Computed values

tetragonal silicon disulfide by PBE+D3(BJ) => lowest zone-center optical phonon frequency (negative if imaginary) 132.6 cm-1
SbGaAl6N8 [No. 6] by PET-OMAD-S (machine-learned potential) => lowest zone-center optical phonon frequency (negative if imaginary) 58.85 cm-1